| crystal | space group | system | theory | density of states within about 0.4 eV of the Fermi energy [states/eV per atom] |
|---|---|---|---|---|
| Ca2Ir2InSn3 | #8 | Sn_i (q = 0), 32 atoms/cell | optPBE-vdW | 0.372 |
| HfSc8Ge3N3 | #8 | distant dopant pair | BEEF-vdW | 0.667 |